perovskite phase of SrZrO3, orthorhombic Pnma film, (111) epitaxy, isotropic in-plane strain 0% by DFT (PBEsol) (remark: not checked against measurements) => strain energy relative to the stress-free cell 0.7 meV per formula unit, mean in-plane stress (positive if tensile) 0.5 GPa
TiO2:Hf (rutile, 1 Hf_Ti in 8 f.u.), (001) layer biaxially strained by 0%, C2/m space group by DFT (PBEsol) (remark: not checked against measurements) => strain energy relative to the stress-free cell 0.0 meV per formula unit, mean in-plane stress (positive if tensile) 0.0 GPa